According to rMS-RPBEl, AlYSi (space group P6̄2m) has a near-Fermi-level density of states (DOS, window half-width ≈ 0.2 eV) of 0.314 states/eV per atom.
According to hybrid DFT (HSE06), Zn₂SnCd₂Te₅ (space group Cm) has a calculated largest energy gap near the Fermi level of 1.458 eV and a calculated energy of the lowest unoccupied state relative to the highest occupied state of 1.458 eV.
According to HSE12s, the (11-20) surface of Fe2PtNi (space group R-3m) (7.8 Å film) has a vacuum work function of 4.37 eV.
According to DFT (r2SCAN), a Zn-on-Al substitution in AlLiTe₂ (space group I4̄2d) (1 in 10) has a calculated largest energy gap near the Fermi level of 2.715 eV and a calculated energy of the lowest unoccupied state relative to the highest occupied state of 0.000 eV.
According to HISS, the (1 1 0) Au₅Ti₃ surface (space group P4/mmm) (7.2 Å film) has a calculated Eg of 0.00 eV.
According to DFT-PBEsol, the (010) surface of Ag3Al5 (space group Cm) (5.8 Å film) has a vacuum work function of 4.29 eV.
According to hybrid DFT (HSE06), a Zn-on-vanadium substitution in zircon-type VLaO₄ (1 in 6) has a substitution energy of 12.38 eV.
According to DFT-PBEsol, CuPdHf₂ (space group P4/mmm) has an E_f of -0.37 eV atom⁻¹.